Calculated properties

Compound; Symmetry; Case; Theory; Remark; Result
the reaction 5 Ti(N(CH3)2)4(g) + 3 SiH4(g) → Ti5Si3(s) + 20 CH3NCH2(g) + 16 H2(g); -; -; ωB97M-V with measured sublimation enthalpies and rev-vdW-DF2's formation energy of the solid; this method missed its lab check; ΔH_rxn(298 K) 20.01 eV
zinc-blende GaP; F-43m; Te on P's site next to a vacancy of P, charge +1, spin 1/2, about C1 symmetry, nucleus: P with 4 Ga at 2.35 to 2.36 Å, 5.91 Å from the atom with the most spin; HSE06; "this charge is never the stable one; the isotropic part lacks core polarization"; "isotropic ³¹P hyperfine coupling constant 93.7 MHz; ³¹P dipolar HFC A_dip (A∥ = A_iso + 2A_dip) 9.96 MHz"
bare InP(110); -; "etch step (*Cl)(*PCl)InCl2 → the surface without it + InCl3(g) (InCl3 leaving; once the site has reacted with 3 Cl2), 1.47 nm² cell"; r²SCAN+rVV10; "it's only for a move to another site; the saddle may be that of another motion"; "atomic charge of the reacting P atom at the transition state from Bader analysis -0.07 e; atomic charge of the reacting Cl atom at the transition state from Bader analysis -0.64 e"
unpassivated Rh(111) surface; -; reaction CCTBA → CO* + C11H10Co2O5* (dissociative adsorption), 0.99 nm² cell; r²SCAN+rVV10; "other bonds change too; r2SCAN+rVV10's magnetism here may be an artefact"; ΔZPE of reaction (separated reactants → product) -0.08 eV